First-principles data

Compound; System; Method; Remark; Mo 3d core-level binding-energy shift relative to the mean line inside the defect-free monolayer MoS2 [eV]
amorphous SiO2/monolayer MoS2 stack; "Mo atom (bonded to 1 F at 2.19 Å and 5 S at 2.37 to 2.38 Å; bonded to the added F; 3.0 Å into the monolayer MoS2 from the other interface) at an S vacancy with added 2 F (charge +2; 1.2 Å into the monolayer MoS2 from the interface) in a stack"; HSE06 ΔSCF on HSE06+D3(BJ) geometries; "atoms' shifts narrowly missed their lab check; one small model of the interface"; 1.23